| Crystal | System | Theory | Remark | Core-level Hf 4f7/2 binding-energy shift (relative to the substrate's own line) [eV] | Initial-state part of the Hf 4f7/2 shift (relative to the substrate's own line) [eV] | Final-state (screening) part of the Hf 4f7/2 shift (relative to the substrate's own line) [eV] |
|---|---|---|---|---|---|---|
| amorphous HfO₂ with a surface OH density of 6.7 nm⁻² | surface Hf atom (bonded to 6 O, and to F of the adsorbate; 3.1 Å below the adsorbate-free surface's top heavy atom) beside intact adsorbed CF2, at a coverage of 0.84/nm² | r²SCAN ΔSCF on r²SCAN+rVV10 geometries | its lab check passed, but had no case like this; one small patch, and a learned potential made the glass; partly dissociated, with a bond stretched by over 18%; at best metastable, as a reacted form is lower; a bond of the surface opens; less sure for a transition metal in a compound | 0.43 | 0.28 | 0.15 |